Simulation summary

## AgNiPdF6 [P42nm]
r2SCAN+U results
m(Ag): 0.43 μ_B
m(Ni): 1.73 μ_B
m(Pd): -1.17 μ_B